DFT results

| Formula | Symmetry | Case | Theory | Remark | ²⁷Al Fermi contact coupling A_iso [MHz] | ²⁷Al dipolar hyperfine coupling b (A∥ = a_iso + 2b) [MHz] |
|---|---|---|---|---|---|---|
| AlN (aluminum nitride) | - | substitutional Fe on the Al site (FeAl), charge +1, spin 2, about C3v symmetry, nucleus: Al with 4 N at 1.88 to 1.94 Å, 3.06 Å from the atom with the most spin, mean of 3 alike | DD-PBE0 on HSE06 geometries | the isotropic part lacks core polarization | 2.67 | 0.68 |
| α-aluminum oxide | No. 167 | substitutional Au on the Al site (AuAl), charge 0, spin 1, about C3 symmetry, nucleus: Al with 6 O at 1.86 to 2.00 Å, 2.74 Å from the atom with the most spin | r2SCAN on HSE06 geometries | the isotropic part lacks core polarization | -4.56 | 0.49 |